DFT results

* Ca₃Mg₄La (110) in P4/mmm, film 11.1 angstroms in thickness: DFT (PBEsol) specific surface energy 0.7 J/m²
* In3Ga2P4As in Cm, Sn substituting for Ga (site 2 of 2), 1 in 6: r2SCAN meta-GGA (remark: doubtful) ΔE_sub 1.5 eV
* KLaTi₂O₆ in Imm2, neutral vacancy on the La sublattice, periodic cell with 40 atoms: r²SCAN+rVV10 total magnetic moment per cell 3 μB, largest local magnetic moment (spin contribution) 0.209 μB
* RbK₅AsBi in P6̄m2: DFT (PBEsol) E_f -0.3 eV atom⁻¹
* Rh2Al2Ge in P-3m1: PBEsol+DMFT maximum long-time d-shell magnetic moment in the paramagnetic phase 0.002 μB, max. d-shell μ_inst 1.131 μB, quasiparticle mass enhancement 1/Z 1.049
* In₃AlN₃As in Pm, neutral antisite In on the Al sublattice, 32-site supercell, all Δμ = 0 relative to the elemental phases: DFT-LDA (remark: doubtful: it includes the strain energy of another functional's geometry) formation energy 2.3 eV
* Y3Rh2ZnAu2 in Ama2: r2SCAN meta-GGA D_calc 9.399 g/cm3, mean nearest-neighbor separation 2.734 angstrom, unit cell dimension a 7.498 angstrom, unit cell dimension b 12.27 angstrom, length of lattice vector c 7.161 angstrom, average distance from Au to its 10 nearest neighbors 3.037 angstrom
* ferroelectric LiNbO₃, Si substitutional on Li, 1 out of 8: r²SCAN+rVV10 theoretical width of the largest electronic gap close to EF 3.305 eV, theoretical energy of the lowest unoccupied state relative to the highest occupied state 0.081 eV; vs experiment: undoped LiNbO3 (trigonal, R3c): band gap = 4.2 eV (single crystal)
* Rh6Ni5Pt3 in Amm2: r2SCAN meta-GGA (remark: doubtful) volume per atom 13 Å^3/atom
* Rh3Ni in I4/mmm, neutral Rh-on-Ni antisite, 32-atom cell, Rh-rich: SevenNet-0 (machine-learned potential) formation energy 0.2 eV
* Zr₄Co₃NiGe₄ in I4̄2m: r2SCAN meta-GGA magnetization M 0.3 Bohr magnetons per atom
* MgScS₂ (112̄0) in R3̄m, film 10.8 angstroms in thickness: r²SCAN+D3(BJ)-ATM vacuum work function 3.1 eV
* VMo₄ (001) in C2/m, film 5.3 angstroms in thickness: r2SCAN meta-GGA mean nearest-neighbor separation 2.473 angstrom, separation of the film's two opposite outermost atomic planes 4.178 angstrom, separation of the closest pair of atoms 2.410 angstrom
* ScPd₃Au₃ (101̄1) in R3̄, film 11.8 angstroms in thickness: DFT (PBEsol) specific surface energy 1.5 J/m²
* Cs2SnCl2At2 in I4/mmm: HSE06 hybrid DFT E_f -1.5 eV atom⁻¹
* Sc₃Ir₂In₃ in P6̄2m: PET-OMAD-S (machine-learned potential) bulk elastic modulus 108 GPa
* NbW₃Se₆Te₂ in Pm, neutral vacancy on the W sublattice (site 3 of 3), 24-site supercell, all Δμ = 0 relative to the elemental phases: r2SCAN meta-GGA (remark: doubtful: it includes the strain energy of another functional's geometry) formation energy 3.6 eV
* LaAu₁₀Ag₂ in P1̄: HSE06 hybrid DFT average DOS within approximately ±0.4 eV of the Fermi level 0.254 states/eV per atom
* TiW₂NbSe₈ in P6̄m2, Sb substitutional on W, 1 out of 8: r2SCAN meta-GGA (remark: doubtful: the cells may differ in a second way, such as a distortion that only some of them made, so their differences needn't come from the stated change) average DOS within approximately ±0.4 eV of the Fermi level 0.390 states/eV per atom
* UO₂F₂ in R3̄m, 2D form, 2 ML: r²SCAN+D3(BJ) mean nearest-neighbor separation 2.021 angstrom, thickness d from the bottommost to the topmost atom 8.657 angstrom, mean interlayer distance 5.161 angstrom
* A-type Y₂O₃ in P3̄m1, Er substitutional on Y, 1 out of 12: r2SCAN meta-GGA total magnetic moment per cell 3 μB, largest local magnetic moment (spin contribution) 2.905 μB
* ZrSe₃ in P2₁/m, 2D form, 1 monolayer: r²SCAN+D3(BJ) E_f -1.2 eV atom⁻¹
* SbSeCl in R3̄m, Pb substitutional on Sb, 1 out of 8: r²SCAN+D3(BJ) unit cell dimension a 4.013 angstrom, length of lattice vector c 36.35 angstrom, ⟨dNN⟩ (dopant site, 6-fold coordination) 2.946 angstrom, volumetric strain based on volume per atom -0.002 %
* Pt₂In₃ (0001) in P3̄m1, film 5.5 angstroms in thickness: DFT-LDA theoretical band gap Eg 0.0 eV
* SrLa₂ (101̄1) in P3̄m1, film 9.3 angstroms in thickness: vdW-DF-C09 average DOS within approximately ±0.2 eV of the Fermi level 1.560 states/eV per atom
* stannite Cu₂HgSiTe₄, Pt substitutional on Cu, 1 out of 8: HSE06 hybrid DFT theoretical width of the largest electronic gap close to EF 0.395 eV, theoretical energy of the lowest unoccupied state relative to the highest occupied state 0.000 eV
* VNiGe (110) in P2₁/m, film 11.3 angstroms in thickness: DFT (PBEsol) vacuum work function 4.2 eV
* Ca₅ZnPb₃ (112̄0) in P6₃/mcm, film 9.4 angstroms in thickness: vdW-DF3-opt1 (remark: doubtful: it includes the strain energy of another functional's geometry) specific surface energy 0.9 J/m²
* Zr₅Fe₄Co in P4/mmm: MACE-MPA-0 (machine-learned potential) volume per atom 16 Å^3/atom
* YSc₃Al₃N₇ in Cm, neutral vacancy on the Al sublattice (site 3 of 3), periodic cell with 42 atoms: HSE06 hybrid DFT (remark: doubtful: the moment doesn't fit the electron count, so bands are partly filled on this k-mesh) theoretical width of the largest electronic gap close to EF 0.729 eV, theoretical energy of the lowest unoccupied state relative to the highest occupied state 0.000 eV, total magnetic moment per cell 1.75 μB, largest local magnetic moment (spin contribution) 0.531 μB
* InGa₂P₂Sb (010) in Imm2, film 6.2 angstroms in thickness: mTASK (remark: doubtful) vacuum work function 4.4 eV
* Si₅Ge₃O₁₆ in P1: SevenNet-l3i5+D3(BJ) (machine-learned potential) energy of mixing ΔE_mix (reference states: SiO₂ and GeO₂, both in space group C2/c) 8.427 meV atom⁻¹